1. (0001) face of beta-Si3N4 bearing 6.0 NH2 and 6.0 NH species per square nanometre, surface N atom (bonded to 2 H and Si, and to Sn of the adsorbate; donating 2 H bonds to N; 0.1 Å below the adsorbate-free surface's top heavy atom) beside intact adsorbed SnCl4, adsorbed at an areal density of 0.67/nm²: r2SCAN on r2SCAN+rVV10 geometries ground-state partial charge on N from Bader analysis -1.63 e, final-state partial charge on N from Bader analysis, including the charge of the core hole -1.46 e
2. fluorinated α-Al2O3(0001), with 15.3 bridging F per nm², N atom (in NH; bonded to H, and to F and 2 Al of the surface) of reacted NH (turned into FHN (with F from the slab, on Al)), coverage 0.73 per nm²: r2SCAN on r2SCAN+rVV10 geometries (remark: other products may be lower) ground-state partial charge on N from Bader analysis -0.92 e, final-state partial charge on N from Bader analysis, including the charge of the core hole -0.78 e, core-hole-induced increase in the adsorbate's Bader electron count (overestimates CT) 0.59